Calculated properties

crystal & case & theory & remark & built-in voltage (top electron barrier minus bottom, at zero displacement field) [V] \\
\hline
a shorted capacitor of polar (Pca21) ZrO2 (001) between Mo(110) electrodes & 8 cation planes thick, bcc Mo strained to fit the film, abrupt single-domain model, polarization counted from cubic fluorite, with 1/2 F added for each outermost cation at its top interface & r2SCAN+rVV10 & not checked against measurements; such voltages were far off in lab checks, mostly with the wrong sign & 0.08 \\